Calculated properties

compound & symmetry & case & method & result \\
\hline
wurtzite AlN & P63mc & Mn on Al's site, charge +1, spin 3/2, about Cs symmetry, nucleus: Al with 4 N at 1.87 to 1.94 Å, 3.13 Å from the atom with the most spin & PBEsol on HSE06 geometries & quadrupole coupling eQVzz/h of ²⁷Al 4.81 MHz; net spin on the atom (in its Voronoi cell) 0.008 electrons \\
α-Al$_{2}$O$_{3}$ & - & Ge-N pair (Ge$_{\mathrm{Al}}$–N$_{\mathrm{O}}$), charge +1, spin 1/2, about C1 symmetry, nucleus: Al with 5 O at 1.82 to 2.01 Å and 1 N at 2.10 Å, 2.1 Å from the atom with the most spin & DFT-HSE06 & quadrupole coupling eQVzz/h of ²⁷Al 3.50 MHz; field-gradient asymmetry η 0.59; net spin on the atom (in its Voronoi cell) 0.014 electrons; net p spin on the atom (in its PAW sphere) 0.004 electrons; net d spin on the atom (in its PAW sphere) 0.004 electrons \\